DFT results

Compound  Space group  Case  Functional  Remark  Result
rock-salt LaP  Fm-3m  (100) surface  r2SCAN meta-GGA  on (100), nearest to La and P  NH<sub>3</sub> dissociation barrier relative to the adsorbed molecule at the r2SCAN level 1.15 eV; activation barrier E<sub>a</sub> for dissociative adsorption of NH<sub>3</sub>(g) calculated with the r2SCAN functional 0.47 eV; E<sub>FS</sub>(NH<sub>3</sub> dissociation, adjacent fragments, r²SCAN) 0.40 eV; E<sub>TS</sub> for NH<sub>3</sub> dissociation in r2SCAN 0.472 eV
BaMgSi  P4/nmm  (001) surface  r2SCAN meta-GGA  on (001), N next to Ba, H to Ba and Si  NH<sub>3</sub> dissociation barrier relative to the adsorbed molecule at the r2SCAN level 0.69 eV; activation barrier E<sub>a</sub> for dissociative adsorption of NH<sub>3</sub>(g) calculated with the r2SCAN functional 0.21 eV; E<sub>TS</sub> for NH<sub>3</sub> dissociation in r2SCAN 0.208 eV
Ni2Se  Cmcm  (010) surface  r2SCAN meta-GGA  on (010), nearest to Se  NH<sub>3</sub> dissociation barrier relative to the adsorbed molecule at the r2SCAN level 3.27 eV; activation barrier E<sub>a</sub> for dissociative adsorption of NH<sub>3</sub>(g) calculated with the r2SCAN functional 3.17 eV; E<sub>TS</sub> for NH<sub>3</sub> dissociation in r2SCAN 3.17 eV
Heusler Fe<sub>2</sub>MnGe(1 1 0)  -  -  r2SCAN meta-GGA  on (110), N next to Mn, H to Fe and Mn  NH<sub>3</sub> dissociation barrier relative to the adsorbed molecule at the r2SCAN level 1.05 eV; activation barrier E<sub>a</sub> for dissociative adsorption of NH<sub>3</sub>(g) calculated with the r2SCAN functional 0.13 eV; E<sub>TS</sub> for NH<sub>3</sub> dissociation in r2SCAN 0.131 eV
rhombohedral calcium aluminum silicide Ca<sub>2</sub>Al<sub>3</sub>Si(0001)  R-3m, No. 166  -  r2SCAN meta-GGA  on (0001), N next to Ca, H to Ca and Si  NH<sub>3</sub> dissociation barrier relative to the adsorbed molecule at the r2SCAN level 1.01 eV; activation barrier E<sub>a</sub> for dissociative adsorption of NH<sub>3</sub>(g) calculated with the r2SCAN functional 0.15 eV; E<sub>TS</sub> for NH<sub>3</sub> dissociation in r2SCAN 0.146 eV
orthorhombic Mg-Co-Ga compound MgCoGa<sub>2</sub>(0 1 0)  Cmcm, No. 63  -  r2SCAN meta-GGA  on (010), N next to Mg, H to Co  NH<sub>3</sub> dissociation barrier relative to the adsorbed molecule at the r2SCAN level 1.04 eV; E<sub>TS</sub> for NH<sub>3</sub> dissociation in r2SCAN -0.02 eV
orthorhombic europium germanide Eu<sub>3</sub>Ge<sub>5</sub>(1 1 1)  Cmcm, No. 63  -  r2SCAN meta-GGA  on (111), N next to Eu, H to Eu and Ge  NH<sub>3</sub> dissociation barrier relative to the adsorbed molecule at the r2SCAN level 0.90 eV; activation barrier E<sub>a</sub> for dissociative adsorption of NH<sub>3</sub>(g) calculated with the r2SCAN functional 0.14 eV; E<sub>FS</sub>(NH<sub>3</sub> dissociation, adjacent fragments, r²SCAN) -0.73 eV; E<sub>TS</sub> for NH<sub>3</sub> dissociation in r2SCAN 0.141 eV
orthorhombic Sc<sub>7</sub>SbS<sub>5</sub>(1 3 0)  Cmcm, No. 63  -  r2SCAN meta-GGA  on (130), next to Sc  NH<sub>3</sub> dissociation barrier relative to the adsorbed molecule at the r2SCAN level 0.55 eV; E<sub>FS</sub>(NH<sub>3</sub> dissociation, adjacent fragments, r²SCAN) -2.14 eV; E<sub>TS</sub> for NH<sub>3</sub> dissociation in r2SCAN -0.473 eV
monoclinic Zr-Ni-Ga compound Zr<sub>2</sub>NiGa<sub>3</sub>(2 0 -1)  Cm, No. 8  -  r2SCAN meta-GGA  on the first side of (20−1), N next to Zr, H to Ni and Zr  NH<sub>3</sub> dissociation barrier relative to the adsorbed molecule at the r2SCAN level 0.87 eV; E<sub>FS</sub>(NH<sub>3</sub> dissociation, adjacent fragments, r²SCAN) -1.49 eV; E<sub>TS</sub> for NH<sub>3</sub> dissociation in r2SCAN -0.366 eV
triclinic zirconium sulfide Zr<sub>23</sub>S<sub>32</sub>(0 0 1)  P1, No. 1  -  r2SCAN meta-GGA  on the first side of (001), N next to Zr, H to S  NH<sub>3</sub> dissociation barrier relative to the adsorbed molecule at the r2SCAN level 1.32 eV; activation barrier E<sub>a</sub> for dissociative adsorption of NH<sub>3</sub>(g) calculated with the r2SCAN functional 0.24 eV; E<sub>FS</sub>(NH<sub>3</sub> dissociation, adjacent fragments, r²SCAN) 0.11 eV; E<sub>TS</sub> for NH<sub>3</sub> dissociation in r2SCAN 0.238 eV
orthorhombic Sr-Ni-In compound SrNiIn<sub>4</sub>(1 1 2)  Cmcm, No. 63  -  r2SCAN meta-GGA  on (112), N next to Ni and Sr, H to Ni  NH<sub>3</sub> dissociation barrier relative to the adsorbed molecule at the r2SCAN level 0.87 eV; activation barrier E<sub>a</sub> for dissociative adsorption of NH<sub>3</sub>(g) calculated with the r2SCAN functional 0.08 eV; E<sub>TS</sub> for NH<sub>3</sub> dissociation in r2SCAN 0.08 eV
orthorhombic lithium copper manganese oxide LiCuMnO<sub>4</sub>(1 1 0)  Imma, No. 74  -  r2SCAN meta-GGA  on (110), N next to Mn, H to Mn and O  NH<sub>3</sub> dissociation barrier relative to the adsorbed molecule at the r2SCAN level 0.70 eV; E<sub>TS</sub> for NH<sub>3</sub> dissociation in r2SCAN -0.466 eV
full-Heusler Co<sub>2</sub>FeSn(1 1 0)  -  -  r2SCAN meta-GGA  on (110), N next to Co and Fe, H to Co  NH<sub>3</sub> dissociation barrier relative to the adsorbed molecule at the r2SCAN level 0.98 eV; activation barrier E<sub>a</sub> for dissociative adsorption of NH<sub>3</sub>(g) calculated with the r2SCAN functional 0.24 eV; E<sub>TS</sub> for NH<sub>3</sub> dissociation in r2SCAN 0.244 eV
trigonal Ho<sub>3</sub>P<sub>2</sub>Se(10-12)  P-3m1, No. 164  -  r2SCAN meta-GGA  on (10−12), N next to Ho, H to Ho and P  NH<sub>3</sub> dissociation barrier relative to the adsorbed molecule at the r2SCAN level 1.28 eV; activation barrier E<sub>a</sub> for dissociative adsorption of NH<sub>3</sub>(g) calculated with the r2SCAN functional 0.22 eV; E<sub>FS</sub>(NH<sub>3</sub> dissociation, adjacent fragments, r²SCAN) 0.05 eV; E<sub>TS</sub> for NH<sub>3</sub> dissociation in r2SCAN 0.223 eV
hexagonal Hf-Zr-Au-Ga compound HfZrAu<sub>2</sub>Ga<sub>2</sub>(11-20)  P-6m2, No. 187  -  r2SCAN meta-GGA  on (11−20), N next to Zr, H to Au and Zr  NH<sub>3</sub> dissociation barrier relative to the adsorbed molecule at the r2SCAN level 0.95 eV; E<sub>TS</sub> for NH<sub>3</sub> dissociation in r2SCAN -0.43 eV
cubic nickel titanium germanide Ni<sub>2</sub>TiGe(1 1 0)  Fm-3m, No. 225  -  r2SCAN meta-GGA  on (110), next to Ti  NH<sub>3</sub> dissociation barrier relative to the adsorbed molecule at the r2SCAN level 0.82 eV; E<sub>TS</sub> for NH<sub>3</sub> dissociation in r2SCAN -0.517 eV
Sr2Zn5Si3  P4mm  (112) surface  r2SCAN meta-GGA  on the Si side of (112), N nearest to Zn, H to Si  NH<sub>3</sub> dissociation barrier relative to the adsorbed molecule at the r2SCAN level 1.32 eV; activation barrier E<sub>a</sub> for dissociative adsorption of NH<sub>3</sub>(g) calculated with the r2SCAN functional 0.49 eV; E<sub>TS</sub> for NH<sub>3</sub> dissociation in r2SCAN 0.494 eV
orthorhombic Sr-Ni-Al compound SrNiAl<sub>4</sub>(0 1 0)  Cmcm, No. 63  -  r2SCAN meta-GGA  on (010), nearest to Al  NH<sub>3</sub> dissociation barrier relative to the adsorbed molecule at the r2SCAN level 0.58 eV; E<sub>TS</sub> for NH<sub>3</sub> dissociation in r2SCAN -0.22 eV
cubic Zr-Mo-In compound Zr<sub>2</sub>MoIn(1 1 0)  Fm-3m, No. 225  -  r2SCAN meta-GGA  on (110), N next to Mo and Zr, H to Zr  NH<sub>3</sub> dissociation barrier relative to the adsorbed molecule at the r2SCAN level 0.56 eV; E<sub>TS</sub> for NH<sub>3</sub> dissociation in r2SCAN -0.629 eV
tetragonal cobalt beryllium germanide Co<sub>4</sub>Be<sub>3</sub>Ge(1 1 2)  P4/mmm, No. 123  -  r2SCAN meta-GGA  on (112), next to Co  NH<sub>3</sub> dissociation barrier relative to the adsorbed molecule at the r2SCAN level 0.89 eV; E<sub>TS</sub> for NH<sub>3</sub> dissociation in r2SCAN -0.113 eV